DFT results

Crystal & Symmetry & Method & Result \\
\hline
ScZr2N3 & P-3m1 & r²SCAN & ρ(300 K) for 8 nm × 8 nm wire from r2SCAN 25.5 uOhm cm \\
Ni2MnF6 & P4_2/mnm & r²SCAN+U & site magnetic moment (max.) 4.24 μB; μ_0M_s 0.00 T; FM stabilisation energy against the most favourable competing order -26.1 meV per magnetic atom \\